r2SCAN+rVV10 predicts that the reaction N-H* + Si2Cl6 → N-Si(SiCl3)Cl2* + HCl (first ligand exchange; SiCl3 = trichlorosilyl) on NH₂/H-terminated AlN(101̄0) (one NH₂ per surface Al, one H per surface N) (0.93 nm² cell) has a d(Si–N) of the new bond in the product of 1.68 Å.
r2SCAN+rVV10 predicts that the reaction N-SiBr3* + NH3 → N-SiBr2(NH2)* + HBr (co-reactant's ligand exchange; following N-H* + SiBr4 → N-SiBr3* + HBr; the grafted Si is bonded to one NH of the surface) on β-Si₃N₄(0001) (NH₂: 6.0/nm², NH: 6.0/nm²) (1.50 nm² cell) has a d(Si–N) of the new bond in the product of 1.69 Å.
r2SCAN+rVV10 gives the etch step (*Si)2(*SiBr)SiBr + NH3(g) → (*Si)2(*SiBr)Si(NH2) + HBr(g) (NH3 replacing Br) on Si(100)-(2×1):Br with one Br per dimer atom (1.18 nm² cell) a d(Si–N) of the new bond in the product of 1.70 Å.